DFT results

We ran r2SCAN+rVV10 on a Bi1 Li1 Rh1(100) slab [Pnma, No. 62] (a different cut) (remark: perhaps lowered by a distortion) and found that its surface energy is 0.68 J/m².

We ran DFT (r2SCAN) on the (0001) surface of RePt3B [P-3m1] and found that its surface energy is 1.63 J/m².